Calculations on CsRbH2 [P4/mmm] (+1.2% biaxial strain in the (110) plane) with PBEsol yield an energy relative to the unstrained cell of 0.578 meV/atom and a mean in-plane stress, positive in tension of 0.373 GPa.